DFT results

a-InGaZnO4, O atom (neighbours Zn at 1.94 Å (which has 5 O), Zn at 1.95 Å (4 O), In at 2.08 Å (4 O); 3.11 Å from the defect) at an O vacancy holding one H (charge 0; as H on metal; the missing O was bonded to 1 In, 1 Ga and 1 Zn; nearest metals Ga at 1.8 Å, In at 2.0 Å, Zn at 2.5 Å, Zn at 2.8 Å and Ga at 3.6 Å); LAK on r2SCAN geometries (remark: a learned potential made the glass; it may ionize in a larger cell; this form is never the stable one in HSE06); s-channel spin population in the atom's projector augmented-wave sphere 0.007 electrons; on-site p spin magnetisation within the PAW radius 0.092 electrons
amorphous In-Ga-Zn oxide (In:Ga:Zn = 2:3:1), Ga atom (neighbours O at 1.83, 1.83, 1.84 and 1.86 Å; nearest metal Ga at 2.84 Å; 4.58 Å from the defect) at an O vacancy (charge +1; the missing O was bonded to 1 In and 2 Ga; nearest metals Ga at 1.8 Å, In at 1.9 Å, Ga at 2.8 Å, Ga at 3.2 Å and Ga at 3.6 Å); LAK on r2SCAN geometries (remark: a learned potential made the glass; this form is never the stable one in HSE06); s-channel spin population in the atom's projector augmented-wave sphere 0.002 electrons; on-site p spin magnetisation within the PAW radius 0.002 electrons; atomic d spin population ρd within the PAW radius 0.001 electrons
In-Ga-Zn oxide (amorphous, 1:3:2 metal atomic ratio), Ga atom (neighbours O at 1.85, 1.86 and 1.87 Å; nearest metal Zn at 2.74 Å; 2.48 Å from the defect) with the most spin in its sphere at an O vacancy holding one H (charge 0; as H on metal; the missing O was bonded to 3 Ga; nearest metals Ga at 1.9 Å, Ga at 1.9 Å, Ga at 2.5 Å, Ga at 3.3 Å and Ga at 3.3 Å); LAK on r2SCAN geometries (remark: a learned potential made the glass; this form is never the stable one in HSE06); s-channel spin population in the atom's projector augmented-wave sphere 0.091 electrons; on-site p spin magnetisation within the PAW radius 0.097 electrons; atomic d spin population ρd within the PAW radius 0.010 electrons
a-Ga-Zn-O (cation ratio Ga:Zn = 1:2), Zn atom (neighbours O at 1.93, 1.93, 2.02 and 2.06 Å; nearest metal Ga at 2.85 Å; 5.6 Å from the defect) at an O vacancy (charge +1; the missing O was bonded to 1 Ga and 3 Zn; nearest metals Ga at 1.6 Å, Zn at 2.3 Å, Zn at 2.4 Å, Zn at 2.5 Å and Ga at 3.5 Å); LAK on r2SCAN geometries (remark: a learned potential made the glass; this form is never the stable one in HSE06); s-channel spin population in the atom's projector augmented-wave sphere 0.002 electrons; on-site p spin magnetisation within the PAW radius 0.002 electrons; atomic d spin population ρd within the PAW radius 0.001 electrons
a-Ga-Zn-O (cation ratio Ga:Zn = 1:1), O atom (neighbours Ga at 1.84 Å (which has 4 O), Ga at 1.86 Å (3 O), Zn at 2.02 Å (4 O); 3.1 Å from the defect) at an O vacancy (charge +1; the missing O was bonded to 2 Ga and 1 Zn; nearest metals Ga at 1.7 Å, Ga at 2.9 Å, Zn at 3.0 Å, Ga at 3.0 Å and Ga at 3.7 Å); HSE06 on r2SCAN geometries (remark: a learned potential made the glass; this form is never the stable one in HSE06); s-channel spin population in the atom's projector augmented-wave sphere 0.009 electrons; on-site p spin magnetisation within the PAW radius 0.050 electrons
amorphous In-Ga oxide (In:Ga = 1:5), O atom (neighbours Ga at 1.88 Å (which has 4 O), Ga at 1.90 Å (4 O), Ga at 2.01 Å (4 O); 2.87 Å from the defect) at an O vacancy (charge +1; the missing O was bonded to 3 Ga; nearest metals Ga at 1.7 Å, Ga at 1.9 Å, Ga at 2.2 Å, Ga at 3.4 Å and Ga at 3.5 Å); r²SCAN (remark: a learned potential made the glass; this form is never the stable one in HSE06); s-channel spin population in the atom's projector augmented-wave sphere 0.010 electrons; on-site p spin magnetisation within the PAW radius 0.075 electrons
In-Ga-Zn oxide (amorphous, 1:2:1 metal atomic ratio), Ga atom (neighbours O at 1.84, 1.86, 1.90, 1.97 and 2.24 Å; nearest metal Zn at 2.95 Å; 4.84 Å from the defect) at an O vacancy (charge +1; the missing O was bonded to 2 Ga and 1 Zn; nearest metals Ga at 1.7 Å, Zn at 2.0 Å, Ga at 2.6 Å, Zn at 3.4 Å and Ga at 3.5 Å); r²SCAN (remark: a learned potential made the glass; this form is never the stable one in HSE06); s-channel spin population in the atom's projector augmented-wave sphere 0.005 electrons; on-site p spin magnetisation within the PAW radius 0.004 electrons; atomic d spin population ρd within the PAW radius 0.001 electrons
In-Ga-Zn oxide (amorphous, 4:1:1 metal atomic ratio), In atom (neighbours O at 2.10, 2.12 and 2.17 Å; nearest metal Zn at 2.98 Å; 1.53 Å from the defect) with the most spin in its sphere at an O vacancy (charge +1; the missing O was bonded to 2 In and 1 Ga; nearest metals In at 1.5 Å, Ga at 2.6 Å, In at 2.7 Å, Zn at 3.2 Å and In at 4.7 Å); HSE06 on r2SCAN geometries (remark: a learned potential made the glass; this form is never the stable one in HSE06); s-channel spin population in the atom's projector augmented-wave sphere 0.227 electrons; on-site p spin magnetisation within the PAW radius 0.105 electrons; atomic d spin population ρd within the PAW radius -0.002 electrons
a-Ga-Zn-O (cation ratio Ga:Zn = 2:1), Zn atom (neighbours O at 1.93, 1.96, 1.96 and 2.00 Å; H at 1.71 Å; nearest metal Ga at 2.88 Å; 1.71 Å from the defect) at interstitial H (charge 0; as H on metal; nearest metals Zn at 1.7 Å, Ga at 1.9 Å, Ga at 2.6 Å, Zn at 2.8 Å and Ga at 3.4 Å); r²SCAN (remark: a learned potential made the glass; the structure isn't a minimum in HSE06; this form is never the stable one in HSE06); s-channel spin population in the atom's projector augmented-wave sphere -0.009 electrons; on-site p spin magnetisation within the PAW radius 0.000 electrons; atomic d spin population ρd within the PAW radius 0.092 electrons
amorphous Ga2O3, H atom (nearest O at 0.978 and 2.61 Å; its O has Ga at 1.89 Å (which has 4 O), Ga at 2.11 Å (5 O)) at interstitial H (charge 0; as a hydroxyl; nearest metals Ga at 2.4 Å, Ga at 2.6 Å, Ga at 2.6 Å, Ga at 3.2 Å and Ga at 3.2 Å); r²SCAN (remark: a learned potential made the glass; this form is never the stable one in HSE06); s-channel spin population in the atom's projector augmented-wave sphere -0.002 electrons
In-Ga-Zn oxide (amorphous, 2:1:2 metal atomic ratio), O atom (neighbours Zn at 1.95 Å (which has 4 O), In at 2.17 Å (5 O), In at 2.23 Å (6 O), In at 2.23 Å (4 O); 3.13 Å from the defect) at an O vacancy holding one H (charge 0; as H on metal; the missing O was bonded to 2 In and 1 Zn; nearest metals Zn at 1.8 Å, In at 2.1 Å, In at 2.4 Å, Zn at 2.9 Å and Ga at 3.6 Å); r²SCAN (remark: a learned potential made the glass; this form is never the stable one in HSE06); s-channel spin population in the atom's projector augmented-wave sphere 0.005 electrons; on-site p spin magnetisation within the PAW radius 0.061 electrons
In-Ga-Zn oxide (amorphous, 2:1:3 metal atomic ratio), In atom (neighbours O at 2.11, 2.13, 2.18, 2.22, 2.27 and 2.36 Å; nearest metal In at 3.07 Å; 4.39 Å from the defect) at an O vacancy holding one H (charge 0; as H on metal; the missing O was bonded to 2 In, 1 Ga and 1 Zn; nearest metals In at 1.7 Å, In at 1.8 Å, Ga at 2.5 Å, Zn at 2.6 Å and Zn at 3.2 Å); r²SCAN (remark: a learned potential made the glass; this form is never the stable one in HSE06); s-channel spin population in the atom's projector augmented-wave sphere -0.001 electrons; on-site p spin magnetisation within the PAW radius -0.001 electrons; atomic d spin population ρd within the PAW radius 0.000 electrons